Calculated properties

When gaseous Zr(SiMe3)(OMe)3 (name: trimethoxo(trimethylsilyl)zirconium) is calculated with binary-encounter-Bethe (BEB) theory on G0W0 levels//ωB97X-D3(BJ) (remark: not checked against measurements), the Maxwellian-averaged ionization rate coefficient at an electron temperature of 2 eV is 1.3e-15 m³/s, the Maxwellian-averaged ionization rate coefficient at an electron temperature of 3 eV is 9e-15 m³/s, the Maxwellian-averaged ionization rate coefficient at an electron temperature of 5 eV is 5.2e-14 m³/s and the Maxwellian-averaged ionization rate coefficient at an electron temperature of 10 eV is 2.5e-13 m³/s.